Simulation summary

At the PBEsol level, a lone Al adatom on an Ag-doped Al(111) surface (1/4 of top-layer sites substituted) (remark: the same calculation in r2SCAN+rVV10 missed its lab check on metal adatoms; the added element's arrangement is assumed) shows an atomic adsorption energy with respect to the isolated atom (negative means binding) of -2.786 eV.

According to RPBE, a single Si adatom on the Cu(110) surface (remark: not checked against measurements) has an atomic adsorption energy with respect to the isolated atom (negative means binding) of -4.485 eV.